| compound | system | theory | remark | result |
|---|---|---|---|---|
| H-transfer step from adsorbed CH2CHCCH to the Ir(100) surface, CH2CHCCH* → CHCHCCH* + H* | - | harmonic transition-state theory on RPBE//rev-vdW-DF2 | - | log10 of the rate constant of the forward reaction in s⁻¹ at 200 °C 10.1; log10 of the rate constant of the forward reaction in s⁻¹ at 300 °C 10.7; log10 of the rate constant of the forward reaction in s⁻¹ at 400 °C 11.0; lg(k_rev/s⁻¹) at 300 °C, site-normalised, unit coverages 7.8; base-10 logarithm of the reactive sticking coefficient at 300 °C 0.0 |
| the reaction BH3* → BH2* + H* on Ru(0001) precovered with 6.9 Cl per nm² | 1.02 nm² cell | harmonic transition-state theory on optB88-vdW//rev-vdW-DF2 | the same calculation in rev-vdW-DF2 missed its lab check on clean surfaces' barriers; the saddle has no imaginary mode on a rigid slab; the saddle is mainly another motion than the bond's breaking | log10 of the rate constant of the forward reaction in s⁻¹ at 200 °C 11.5; log10 of the rate constant of the forward reaction in s⁻¹ at 300 °C 11.8; log10 of the rate constant of the forward reaction in s⁻¹ at 400 °C 12.0; lg(k_rev/s⁻¹) at 300 °C, site-normalised, unit coverages 9.2 |
| the reaction SiCl2N(CH3)2* → SiClN(CH3)2* + Cl* on Mo/Si-terminated tetragonal MoSi2(110) | - | harmonic transition-state theory on RPBE//rev-vdW-DF2 | no saddle was found on the path | log10 of the rate constant of the forward reaction in s⁻¹ at 200 °C 13.0; log10 of the rate constant of the forward reaction in s⁻¹ at 300 °C 13.1; log10 of the rate constant of the forward reaction in s⁻¹ at 400 °C 13.1; lg(k_rev/s⁻¹) at 300 °C, site-normalised, unit coverages 10.0 |
| the reaction MoH2Cp2* → MoH2(cyclo[CCHCHCHCH])(Cp)* + H* on Mo(110) precovered with 1.7 (Cp) per nm² | 1.75 nm² cell | harmonic transition-state theory on rev-vdW-DF2 | this method missed its lab check on clean surfaces' barriers; an adsorbate's ring lies on the surface, and has nearly left its metal; may be too fast, as any rise to the separated fragments isn't counted | log10 of the rate constant of the forward reaction in s⁻¹ at 200 °C 4.2; log10 of the rate constant of the forward reaction in s⁻¹ at 300 °C 5.8; log10 of the rate constant of the forward reaction in s⁻¹ at 400 °C 6.9 |
| reaction Cu(acac)2* → Cu(CH3C(O)CHC(CH2)O)(acac)* + H* on Al-terminated θ-CuAl2(001) precovered with 16.4 H per nm² | 1.83 nm² cell, acac: acetylacetonate | harmonic transition-state theory on optB88-vdW//rev-vdW-DF2 | the same calculation in rev-vdW-DF2 missed its lab check on clean surfaces' barriers; the surface itself rearranges; the layer rearranges into a higher form than its reference, and a lower one may exist; the barrier may be too high, as the path starts above the reactants' lowest state; may include a further rebuilding of the surface; may be too fast, as any rise to the separated fragments isn't counted | log10 of the rate constant of the forward reaction in s⁻¹ at 200 °C -5.1; log10 of the rate constant of the forward reaction in s⁻¹ at 300 °C -2.1; log10 of the rate constant of the forward reaction in s⁻¹ at 400 °C 0.1 |
| reaction tmeda* → CH3N(CH3)CH2CH2* + N(CH3)2* on Al-terminated Ni2Al3(10-11) | tmeda: tetramethylethylenediamine | harmonic transition-state theory on RPBE//rev-vdW-DF2 | - | log10 of the rate constant of the forward reaction in s⁻¹ at 200 °C 4.0; log10 of the rate constant of the forward reaction in s⁻¹ at 300 °C 5.7; log10 of the rate constant of the forward reaction in s⁻¹ at 400 °C 7.0; lg(k_rev/s⁻¹) at 300 °C, site-normalised, unit coverages -14.2; base-10 logarithm of the reactive sticking coefficient at 300 °C -12.8 |
| elementary step Ti(CH2)* → Ti* + CH2* on the Si/Ti-terminated Ti5Si3(0001) slab | - | harmonic transition-state theory on RPBE//rev-vdW-DF2 | the program warned about an electronic state; the saddle has no imaginary mode on a rigid slab | log10 of the rate constant of the forward reaction in s⁻¹ at 200 °C 12.2; log10 of the rate constant of the forward reaction in s⁻¹ at 300 °C 12.3; log10 of the rate constant of the forward reaction in s⁻¹ at 400 °C 12.3; lg(k_rev/s⁻¹) at 300 °C, site-normalised, unit coverages 10.2 |
| transfer of CO from Rh(acac)(CO)2* to the surface, forming Rh(acac)(CO)* and CO*, on Rh(100) | acac: acetylacetonate | harmonic transition-state theory on RPBE//rev-vdW-DF2 | - | log10 of the rate constant of the forward reaction in s⁻¹ at 200 °C 10.8; log10 of the rate constant of the forward reaction in s⁻¹ at 300 °C 11.2; log10 of the rate constant of the forward reaction in s⁻¹ at 400 °C 11.4; lg(k_rev/s⁻¹) at 300 °C, site-normalised, unit coverages 8.7; base-10 logarithm of the reactive sticking coefficient at 300 °C 0.0 |
| Ta(CH3)(NH3)Cl2(ads) → Ta(CH3)Cl2(ads) + NH3(ads) on ε-TaN(10-11) (N termination) | - | harmonic transition-state theory on optB88-vdW//rev-vdW-DF2 | the same calculation in rev-vdW-DF2 missed its lab check on barriers; no saddle was found on the path | log10 of the rate constant of the forward reaction in s⁻¹ at 200 °C 7.7; log10 of the rate constant of the forward reaction in s⁻¹ at 300 °C 8.7; log10 of the rate constant of the forward reaction in s⁻¹ at 400 °C 9.5; lg(k_rev/s⁻¹) at 300 °C, site-normalised, unit coverages 2.5 |
| Hf(NH2)I(a) → HfI(a) + NH2(a), HfN(100), Hf/N termination | - | harmonic transition-state theory on r²SCAN+rVV10//rev-vdW-DF2 | the same calculation in rev-vdW-DF2 missed its lab check on barriers | log10 of the rate constant of the forward reaction in s⁻¹ at 200 °C -4.7; log10 of the rate constant of the forward reaction in s⁻¹ at 300 °C -1.6; log10 of the rate constant of the forward reaction in s⁻¹ at 400 °C 0.5; lg(k_rev/s⁻¹) at 300 °C, site-normalised, unit coverages 9.9 |
| the reaction WCl6* → WCl5* + Cl* on Si-terminated tetragonal WSi2(112) precovered with 4.8 CH3 per nm² | 1.24 nm² cell | harmonic transition-state theory on RPBE//rev-vdW-DF2 | includes a transfer of charge that depends on the cell, and is probably overstated; the barrier may be too high, as the path starts above the reactants' lowest state; the layer rearranges into a higher form than its reference, and a lower one may exist; the reactant is unbound in this method, so this means little | log10 of the rate constant of the forward reaction in s⁻¹ at 200 °C 5.1; log10 of the rate constant of the forward reaction in s⁻¹ at 300 °C 6.4; log10 of the rate constant of the forward reaction in s⁻¹ at 400 °C 7.3 |
| reaction CHOH* → HCO* + H* on Al-terminated D023-ZrAl3(110) | - | harmonic transition-state theory on r²SCAN+rVV10//rev-vdW-DF2 | the same calculation in rev-vdW-DF2 missed its lab check on barriers | log10 of the rate constant of the forward reaction in s⁻¹ at 200 °C 6.6; log10 of the rate constant of the forward reaction in s⁻¹ at 300 °C 7.6; log10 of the rate constant of the forward reaction in s⁻¹ at 400 °C 8.2; lg(k_rev/s⁻¹) at 300 °C, site-normalised, unit coverages 1.0 |